{"formula": "LaBN2", "sg": "P-6", "xc": "r²SCAN", "remark": "without LO-TO splitting", "highest zone-center phonon [cm⁻¹]": 1231}
{"formula": "CsCu2Cl3", "sg": "Cmcm", "xc": "r²SCAN", "remark": "without LO-TO splitting", "highest zone-center phonon [cm⁻¹]": 281}
{"formula": "langasite-type Sr3Ga2Ge4O14", "xc": "r²SCAN", "remark": "without LO-TO splitting", "highest zone-center phonon [cm⁻¹]": 848}
{"formula": "BiTaO4", "sg": "Pnna", "xc": "r²SCAN", "remark": "without LO-TO splitting", "highest zone-center phonon [cm⁻¹]": 902}
{"formula": "ScOI", "sg": "P2_1/c", "xc": "r²SCAN+D4", "remark": "without LO-TO splitting", "highest zone-center phonon [cm⁻¹]": 558}
{"formula": "LiInTe2", "sg": "I222", "xc": "r²SCAN+rVV10", "remark": "without LO-TO splitting", "highest zone-center phonon [cm⁻¹]": 286}
{"formula": "NaAlSeS", "sg": "Ima2", "xc": "r²SCAN+rVV10", "remark": "without LO-TO splitting", "highest zone-center phonon [cm⁻¹]": 474}
{"formula": "Ga5GeP3S", "sg": "C2221", "xc": "r²SCAN", "remark": "without LO-TO splitting", "highest zone-center phonon [cm⁻¹]": 378}
{"formula": "Al4SnS4", "sg": "Pa-3", "xc": "r²SCAN", "remark": "without LO-TO splitting", "highest zone-center phonon [cm⁻¹]": 457}
{"formula": "TlBSe3", "sg": "Cc", "xc": "r²SCAN+rVV10", "remark": "without LO-TO splitting", "highest zone-center phonon [cm⁻¹]": 663}
{"formula": "SrMg2As2", "sg": "P-3m1", "xc": "r²SCAN+rVV10", "remark": "without LO-TO splitting", "highest zone-center phonon [cm⁻¹]": 276}
{"formula": "LuAlF6", "sg": "Pn-3", "xc": "r²SCAN", "remark": "without LO-TO splitting", "highest zone-center phonon [cm⁻¹]": 660}